Simulation summary

a-SiO2 with an OH site density of 4.1 sites/nm², MoO2Cl2 adsorbed on a full inhibitor layer of 1,2,4-triazole (bound by triazole + OH* → C2H2N3* + H2O; 3.4 per nm²), 1.45 nm² cell by transition-state theory on r2SCAN+rVV10 (remark: not checked against measurements; one patch of a glass that a learned potential made; the slab has a lower form; with estimated vibrations) -> Arrhenius activation energy of molecular desorption (400 °C) 0.94 eV, log10 of the prefactor of molecular desorption in s⁻¹ (400 °C) 17.3, log10 of the rate constant of molecular desorption in s⁻¹ (250 °C) 8.2, log10 of the rate constant of molecular desorption in s⁻¹ (400 °C) 10.3, log10 of the rate constant of molecular desorption in s⁻¹ (550 °C) 11.5
clean (110) surface of tungsten, 2,2,6,6-tetramethyl-3,5-heptanedione (enol) adsorbed, 1.48 nm² cell by transition-state theory on r2SCAN+rVV10 -> Arrhenius activation energy of molecular desorption (250 °C) 3.22 eV, log10 of the prefactor of molecular desorption in s⁻¹ (250 °C) 20.6, log10 of the rate constant of molecular desorption in s⁻¹ (150 °C) -17.7, log10 of the rate constant of molecular desorption in s⁻¹ (250 °C) -10.4, log10 of the rate constant of molecular desorption in s⁻¹ (350 °C) -5.4, log10 of the rate constant of molecular desorption in s⁻¹ (450 °C) -1.9